When Fe_Si at the C-core 30° Shockley partial in the basal plane of CSi (P6$_3$mc, No. 186) (4H polytype, Burgers vector 1/3⟨1-100⟩, line along ⟨11-20⟩, glide plane (0001), core structure: glide set, with its core atoms paired along the line, one defect per 12.3 Å of line) is calculated with HSE06 on r²SCAN geometries (remark: the same calculation in r2SCAN missed its lab check in Si), the segregation energy to the dislocation with E$_F$ at VBM + 0.46 eV, sign chosen so that positive means attraction is 1.37 eV and the segregation energy to the dislocation with E$_F$ at VBM + 2.39 eV, sign chosen so that positive means attraction is 0.81 eV.
We ran dielectric-dependent r²SCAN hybrid on r²SCAN geometries on Cd_Ga at the Ga core of the 90° Shockley partial dislocation in GaSb (F$\bar{4}$3m, No. 216) (Burgers vector 1/6⟨112⟩, line along ⟨110⟩, glide plane (111), core structure: glide set, with the double-period reconstruction, one defect per 17.3 Å of line) (remark: the same calculation in r2SCAN missed its lab check in Si; includes the potential of a charged line, which depends on the cell; an electronic state is unsure) and found that its dislocation binding energy of the defect with charge -1, positive if attractive is 0.17 eV.
We ran r2SCAN on substitutional Cu on the In site at the In core of the undissociated 60° dislocation in InP (F$\bar{4}$3m, No. 216) (Burgers vector 1/2⟨110⟩, line along ⟨110⟩, glide plane (111), core structure: glide set, with a 5/7 ring and a single period, one defect per 16.7 Å of line) (remark: this method missed its lab check in Si) and found that its binding energy to the dislocation (positive = attractive) for a mid-gap Fermi level, charge state 0 at the core and -2 in the bulk is 1.14 eV, its dislocation binding energy of the defect with charge 0, positive if attractive is 1.46 eV, its dislocation binding energy of the defect with charge -1, positive if attractive is 0.94 eV and its dislocation binding energy of the defect with charge -2, positive if attractive is 0.80 eV.
When gold interstitial at the 90° Shockley partial in Si (Fd$\bar{3}$m, No. 227) (Burgers vector 1/6⟨112⟩, line along ⟨110⟩, glide plane (111), core structure: glide set, with the double-period reconstruction, one defect per 15.4 Å of line) is calculated with dielectric-dependent r²SCAN hybrid on r²SCAN geometries (remark: the same calculation in r2SCAN missed its lab check), the dislocation binding energy of the defect with charge +1, positive if attractive is 1.44 eV.
We ran HSE06 on r²SCAN geometries on As-site Te at the Ga core of the vacancy-type Frank partial dislocation in AsGa (F$\bar{4}$3m, No. 216) (Burgers vector b = 1/3⟨111⟩, dislocation line ∥ ⟨110⟩, stacking fault plane (111), most stable core found, defect spacing along the line 16.0 Å) (remark: the same calculation in r2SCAN missed its lab check in Si; includes the potential of a charged line, which depends on the cell) and found that its dislocation binding energy of the defect with charge +1, positive if attractive is 0.37 eV.
We ran HSE06 on r²SCAN geometries on V_C at the 90° perfect (Lomer) dislocation in C (Fd$\bar{3}$m, No. 227) (Burgers vector 1/2⟨110⟩, line along ⟨110⟩, glide plane (001), core structure: 5/7 ring, one defect per 10.1 Å of line) (remark: the same calculation in r2SCAN missed its lab check in Si; the crystal between the cell's cores is strongly sheared) and found that its segregation energy to the dislocation with E$_F$ at VBM + 0.03 eV, sign chosen so that positive means attraction is 2.21 eV and its segregation energy to the dislocation with E$_F$ at VBM + 4.49 eV, sign chosen so that positive means attraction is 3.42 eV.
When selenium on the nitrogen sublattice at a threading edge dislocation with b = 1/3⟨11-20⟩ in GaN (P6$_3$mc, No. 186) (Burgers vector 1/3⟨11-20⟩, line along [0001], glide plane (1-100), core structure: 8 ring, one defect per 10.4 Å of line) is calculated with r2SCAN (remark: this method missed its lab check in Si; the clean core has a lower form, which was corrected for; the core shifts or is rebuilt, so it depends on the defects' spacing), the segregation energy to the dislocation with E$_F$ at VBM + 0.5 eV, sign chosen so that positive means attraction is 2.86 eV and the segregation energy to the dislocation with E$_F$ at VBM + 2.03 eV, sign chosen so that positive means attraction is 3.88 eV.
We ran HSE06 on r²SCAN geometries on sodium on the zinc sublattice at the Se-core 30° Shockley partial dislocation in SeZn (F$\bar{4}$3m, No. 216) (b = 1/6⟨112⟩, ξ ∥ ⟨110⟩, slip plane (111), lowest-energy core configuration found, one defect every 16.0 Å along the line) (remark: the same calculation in r2SCAN missed its lab check in Si; the core shifts or is rebuilt, so it depends on the defects' spacing; includes the potential of a charged line, which depends on the cell) and found that its binding energy to the dislocation (positive = attractive) for a mid-gap Fermi level, charge state +1 at the core and -1 in the bulk is 0.78 eV and its dislocation binding energy of the defect with charge -1, positive if attractive is 0.14 eV.
We ran r2SCAN on arsenic on the nitrogen sublattice at a threading edge dislocation with b = 1/3⟨11-20⟩ in AlN (P6$_3$mc, No. 186) (Burgers vector 1/3⟨11-20⟩, line along [0001], glide plane (1-100), core structure: 4 ring, one defect per 10.0 Å of line) (remark: this method missed its lab check in Si; the clean core has a lower form, which was corrected for; the core shifts or is rebuilt, so it depends on the defects' spacing) and found that its dislocation binding energy of the defect with charge 0, positive if attractive is 4.56 eV, its dislocation binding energy of the defect with charge +2, positive if attractive is 6.49 eV and its dislocation binding energy of the defect with charge +1, positive if attractive is 4.83 eV.